GePBr in P63mc, at p = 2 GPa by rev-vdW-DF2 (remark: without LO-TO splitting) => highest Γ-point phonon frequency 342 cm⁻¹
BiGa2MnO8 in Cmmm by PET-OMat-S (machine-learned potential) (remark: without LO-TO splitting) => highest Γ-point phonon frequency 698 cm⁻¹